First-principles data

According to r²SCAN, a barium-on-calcium substitution in SnCa2O4 (space group Pbam) (1 out of 8) has a cell parameter a of 5.829 Å, a length of lattice vector b of 9.882 Å, a unit cell dimension c of 3.290 Å, a doped-site bond distance d_avg, averaged over the 7 nearest neighbours of 2.624 Å and a per-atom volume change ΔV/V0 of 3.984 %.

At the r²SCAN level, a sulfur-on-phosphorus substitution in Pt6Y2P (space group C2/m) (x_S = 16.7%) shows a cell parameter a of 9.674 Å, a length of lattice vector b of 5.581 Å, a unit cell dimension c of 6.034 Å, a doped-site bond distance d_avg, averaged over the 6 nearest neighbours of 2.458 Å and a per-atom volume change ΔV/V0 of 0.249 %.

According to r²SCAN, Al3Ni2Ta (space group P4/mmm) has a cell parameter a of 2.862 Å, a unit cell dimension c of 9.734 Å, a ρ_calc of 7.899 g/cm^3, a mean nearest-neighbour (NN) spacing of 2.534 Å and a smallest interatomic separation of 2.466 Å.

According to r²SCAN+D3(BJ), a scandium-on-hafnium substitution in ZrHfSSe3 (space group P-3m1) (1 out of 8) has a cell parameter a of 3.739 Å, a unit cell dimension c of 24.26 Å, a doped-site bond distance d_avg, averaged over the 6 nearest neighbours of 2.638 Å and a per-atom volume change ΔV/V0 of -0.817 %.

At the PBEsol level, ZnRb2P2Se6 (space group P-1) shows a cell parameter a of 7.347 Å, a length of lattice vector b of 7.845 Å and a unit cell dimension c of 12.43 Å.

According to r²SCAN, Cu substituting for Ga in CaRh2GaSi (space group P4/nmm) (1 in 6) has a cell parameter a of 4.125 Å, a unit cell dimension c of 9.996 Å, a doped-site bond distance d_avg, averaged over the 4 nearest neighbours of 2.530 Å and a per-atom volume change ΔV/V0 of -0.568 %.

According to HSE06, RhCsSe2 (space group R-3m) has a cell parameter a of 3.894 Å, a unit cell dimension c of 23.07 Å, a ρ_calc of 6.477 g/cm^3, a mean nearest-neighbour (NN) spacing of 2.774 Å and an average distance from Se to its 3 nearest neighbors of 2.534 Å.

At the HSE06 level, Mg3S2Se (space group Cm) shows a cell parameter a of 7.042 Å, a length of lattice vector b of 12.20 Å, a unit cell dimension c of 7.046 Å, a ρ_calc of 2.512 g/cm^3, a mean nearest-neighbour (NN) spacing of 2.467 Å and a β angle of the conventional unit cell of 109.4 deg.

According to r²SCAN, a titanium-on-hafnium substitution (12-fold site) in Ni7Hf3 (space group P-1) (x_Ti = 8.33%) has a cell parameter a of 6.431 Å, a length of lattice vector b of 6.497 Å, a unit cell dimension c of 7.575 Å, a doped-site bond distance d_avg, averaged over the 12 nearest neighbours of 2.650 Å and a per-atom volume change ΔV/V0 of -0.844 %.

According to r²SCAN, an arsenic-on-antimony substitution in Al3Ti10Sb3 (space group P-62m) (1 out of 6) has a cell parameter a of 7.828 Å, a unit cell dimension c of 5.288 Å, a doped-site bond distance d_avg, averaged over the 11 nearest neighbours of 2.780 Å and a per-atom volume change ΔV/V0 of -1.418 %.

At the r²SCAN level, a nitrogen-on-carbon substitution (5-fold site) in monoclinic CaC2-III (1 out of 16) shows a cell parameter a of 7.251 Å, a length of lattice vector b of 3.803 Å, a unit cell dimension c of 7.261 Å, a ⟨dNN⟩ at the dopant site of 1.179 Å and a per-atom volume change ΔV/V0 of -1.505 %.

According to r²SCAN, Sc2GeO5 (space group C2/c) has a cell parameter a of 10.92 Å, a length of lattice vector b of 10.49 Å, a unit cell dimension c of 10.65 Å, a ρ_calc of 3.967 g/cm^3, a mean nearest-neighbour (NN) spacing of 1.866 Å and a β angle of the conventional unit cell of 93.47 deg.

At the r²SCAN level, MnZr3Sc3Sb2 (space group P-62m) shows a cell parameter a of 7.678 Å, a unit cell dimension c of 3.991 Å, a ρ_calc of 5.761 g/cm^3, a mean nearest-neighbour (NN) spacing of 2.885 Å and an average distance from Sb to its 9 nearest neighbors of 3.060 Å.

According to r²SCAN, a niobium-on-gallium substitution in Ga2Te5 (space group I4/m) (x_Nb = 25%) has a cell parameter a of 8.137 Å, a unit cell dimension c of 7.044 Å, a doped-site bond distance d_avg, averaged over the 4 nearest neighbours of 2.753 Å and a per-atom volume change ΔV/V0 of 1.478 %.

At the PBEsol level, an aluminum-on-tin substitution (site 2 of 3) in HgSn3Pb2S6 (space group P1) (1 out of 9) shows a cell parameter a of 4.047 Å, a length of lattice vector b of 8.234 Å, a unit cell dimension c of 9.213 Å, a doped-site bond distance d_avg, averaged over the 6 nearest neighbours of 2.720 Å and a per-atom volume change ΔV/V0 of 0.131 %.

At the r²SCAN level, Cu8Ag (space group C2/m) shows a cell parameter a of 8.530 Å, a length of lattice vector b of 7.761 Å, a unit cell dimension c of 3.628 Å, a ρ_calc of 9.385 g/cm^3, a mean nearest-neighbour (NN) spacing of 2.501 Å and an average distance from Ag to its 12 nearest neighbors of 2.625 Å.

At the r²SCAN+D3(BJ) level, a vanadium-on-tungsten substitution (next to 5 S and 1 Te) in W3S4Te2 (space group Cm) (1 out of 9) shows a cell parameter a of 13.09 Å, a length of lattice vector b of 3.301 Å, a unit cell dimension c of 10.05 Å, a doped-site bond distance d_avg, averaged over the 6 nearest neighbours of 2.419 Å and a per-atom volume change ΔV/V0 of -1.012 %.

According to r²SCAN, a tantalum-on-titanium substitution in RhTi2 (space group I4/mmm) (1 out of 18) has a cell parameter a of 3.052 Å, a unit cell dimension c of 9.842 Å, a doped-site bond distance d_avg, averaged over the 14 nearest neighbours of 2.903 Å and a per-atom volume change ΔV/V0 of 0.498 %.

At the r²SCAN level, Ba3Au2Zn2P4 (space group P-3m1) shows a cell parameter a of 4.322 Å and a unit cell dimension c of 16.56 Å.

At the r²SCAN level, AlZn7 (space group C2/m) shows a cell parameter a of 5.486 Å, a length of lattice vector b of 5.486 Å and a unit cell dimension c of 8.225 Å.

At the r²SCAN level, Ir5CrSc2B2 (space group P4/mbm) shows a cell parameter a of 9.387 Å and a unit cell dimension c of 3.041 Å. As measured, it has a = 9.373, c = 3.064 Å (Ti3Co5B2 type, 298 K).

According to r²SCAN, Ga4CuCo5 (space group P4/mmm) (remark: doubtful) has a cell parameter a of 2.889 Å, a unit cell dimension c of 13.85 Å, a ρ_calc of 9.155 g/cm^3, a mean nearest-neighbour (NN) spacing of 2.462 Å and a smallest interatomic separation of 2.449 Å.

According to r²SCAN, a germanium-on-silicon substitution in RuTa2Si2 (space group C2/m) (1 out of 12) has a cell parameter a of 8.581 Å, a length of lattice vector b of 8.598 Å, a unit cell dimension c of 4.071 Å, a doped-site bond distance d_avg, averaged over the 9 nearest neighbours of 2.619 Å and a per-atom volume change ΔV/V0 of 0.524 %.

At the r²SCAN level, Sb substituting for Sn in MgTl2SnTe4 (space group I-42m) (1 in 4) shows a cell parameter a of 8.655 Å, a unit cell dimension c of 7.232 Å, a doped-site bond distance d_avg, averaged over the 4 nearest neighbours of 2.866 Å and a per-atom volume change ΔV/V0 of 0.287 %.